Calculations on HfMnMgS4 in Imma with r2SCAN meta-GGA yield a pressure coefficient of the band gap dE_g/dP of -52.8 meV/GPa, a calculated ∂E_g/∂(ln V) of 3.77 eV, a calculated hydrostatic deformation potential of the lowest direct gap (dE/d ln V) of 3.77 eV, a fractional change in magnetic moment per fractional change in volume of 0.15 and an inverse volume compressibility of 71.3 GPa.

With r2SCAN meta-GGA, we obtain for the 99Ru Mössbauer spectrum of Y4Ru3Pt in Pmmm a mean isomer shift δ with respect to metallic ruthenium of -0.22 mm/s.

With r2SCAN meta-GGA, we obtain for Li4Y3ScS8 in R-3m an electron effective mass in the ab plane of 0.58 m₀ and an effective mass of electrons along the crystallographic c axis of 0.89 m₀.

With r²SCAN+SOC, we obtain for ScKBr4 in C2/c a valence-band spin splitting of 0.00 meV, a k-linear spin-splitting coefficient of the valence band of 0.00 eV Å, a spin-splitting energy ΔE (CB) of 0.00 meV and a conduction-band spin-splitting coefficient α of 0.00 eV Å.

With r2SCAN meta-GGA, we obtain for La5Mg4In4 in I4/m a fractional change in magnetic moment per fractional change in volume of 1.12 and an inverse volume compressibility of 44.1 GPa.

With r2SCAN meta-GGA, we obtain for Ga4Yb in I4/mmm a wavelength of the reflectance dip of 670 nm and a reflectivity at the dip wavelength of 56 %.

Calculations on RbTlCu2Cl4 in I222 with r²SCAN+rVV10 yield an average Bader charge of Rb of 0.85 e, an average Bader charge of Tl of 0.74 e, an average Bader charge of Cu of 0.55 e and an average Bader charge of Cl of -0.67 e.

With r²SCAN+rVV10, we obtain for SrIrGe in P4/nmm a V_zz(Sr) of -4.62 ×10²¹ V/m², an EFG asymmetry parameter η at the Sr site of 0.00, an absolute value of eQV_zz/h at the strontium nucleus of 34.1 MHz, a highest Sr NQR frequency of 5.68 MHz, a V_zz(Ge) of 0.56 ×10²¹ V/m² and an EFG asymmetry parameter η at the Ge site of 0.00.

Calculations on C8H12N6O4 in P21/c with r²SCAN+rVV10 yield a formation energy of -0.35 eV/atom.

With r2SCAN meta-GGA, we obtain for ScCe2Na3S6 in C2/m an E_hull of 23 meV per atom, an energy of cohesion of 4.79 eV/atom and a density of 3.48 g/cm3.

Calculations on IrAlLi4O6 in C2 with r2SCAN meta-GGA yield a net magnetic moment μ of 0.17 μB/atom.

With r2SCAN meta-GGA, we obtain for RhRuMnSi in F-43m a Mn 3d projected DOS at the Fermi level (states/eV per Mn atom) of 0.36, a Ru 4d projected DOS at the Fermi level (states/eV per Ru atom) of 0.55, a Rh 4d projected DOS at the Fermi level (states/eV per Rh atom) of 0.26 and a Si 3p projected DOS at the Fermi level (states/eV per Si atom) of 0.095.

Calculations on KPdScCl6 in P312 with HSE06 hybrid DFT yield a calculated band-gap energy of 2.69 eV.

Calculations on Ho4Po3S4 in C2/m with r²SCAN+rVV10 yield an average Bader volume of Ho of 16.1 Å³, an average Bader volume of Po of 42.8 Å³ and an average Bader volume of S of 27.7 Å³.

With r²SCAN+U, we obtain for VNpPaO6 in P-31c a V_zz(V) of 7.73 ×10²¹ V/m², an EFG asymmetry parameter η at the V site of 0.00, an absolute value of eQV_zz/h at the vanadium nucleus of 9.72 MHz, a highest V NQR frequency of 2.08 MHz, a V_zz(O) of 3.02 ×10²¹ V/m² and an EFG asymmetry parameter η at the O site of 0.60.

With r2SCAN meta-GGA, we obtain for BaSrCr2O8 in R-3 a minimum chromium–oxygen bond distance d_min of 1.63 Å, a minimum strontium–oxygen bond distance d_min of 2.54 Å and a minimum barium–oxygen bond distance d_min of 2.86 Å.